Calculated properties

According to LAK on r2SCAN geometries, a Ga atom (bonded to 5 O; to 6 O without the defect; 2.25 Å from the defect) at an O vacancy (charge 0; the missing O was bonded to 2 In, 1 Ga and 1 Zn; nearest metals In at 1.8 Å, Zn at 1.9 Å, Ga at 2.2 Å, In at 2.7 Å and Zn at 3.2 Å) in amorphous InGaZnO4 (remark: such values missed their lab check; a learned potential made the glass) has a quadrupole coupling C_Q of ⁷¹Ga of 20.1 MHz.